{"compound": "Zn3Al2", "space_group": "I4/mmm", "method": "DFT (r2SCAN)", "crystal density [g/cm^3]": 5.487, "mean distance to the closest neighbouring atom [angstrom]": 2.755, "unit-cell edge length a [angstrom]": 2.773, "unit cell dimension c [angstrom]": 19.69, "⟨d⟩ from the Zn site to its 14 NNs [angstrom]": 2.933}